Computed values

Formula; Symmetry; Case; Method; Result
AuAsO₄; No. 82; -; HSE06; "lattice constant a 6.042 angstrom; cell length c 4.563 angstrom; mass density 6.697 g/cm3; mean nearest-neighbor separation 1.750 angstrom; mean interatomic distance between arsenic and its 4 nearest neighbouring atoms 1.704 angstrom"
Zr5Ru4Ni; P4/mmm; (110) surface, 4.5 Å film; MACE-MPA-0 (machine-learned potential); γ_surf 1.67 J/m2
TiW₈ (110) surface; No. 139; 20.1-Å-thick slab; PBEsol; γ_surf 3.51 J/m2
W₂VReS₈; No. 25; neutral missing W atom (Va_W) (site 2 of 2), 24-atom host supercell, chemical potentials taken from the elemental phases; SevenNet-l3i5+D3(BJ) (machine-learned potential); formation energy E_f 4.26 eV
TiNiSi-type MnCoGe (010) surface; -; 5.6-Å-thick slab; HSE06; largest atomic spin magnetic moment 4.179 μB
Cs₂IrCl₄Br₂; No. 139; -; r2SCAN; formation enthalpy -1.42 eV atom⁻¹
Al5S8; F-43m; -; r2SCAN; atomic volume 18.6 A^3/atom
VNi₂Ga; No. 225; W-for-vanadium substitution (W_V), 1 of 8 replaced; r²SCAN+SOC; substitution energy E_sub 1.15 eV
CaCu₂Ge; No. 194; -; HSE06; theoretical band gap E_g 0.00 eV
InAl2PSb2; P3m1; -; PBEsol; theoretical band gap E_g 0.00 eV
ScPd₄As₂; No. 136; P-for-As substitution (P_As), 1 of 8 replaced; r²SCAN-L; density of states within about 0.4 eV of the Fermi energy 0.574 states/eV per atom
KPb₂C₂O₆F; No. 194; nanosheet, 1 ML; HSE06+D3; "mean nearest-neighbor separation 1.657 angstrom; thickness between the outermost atoms 4.620 angstrom; lattice constant a 5.257 angstrom"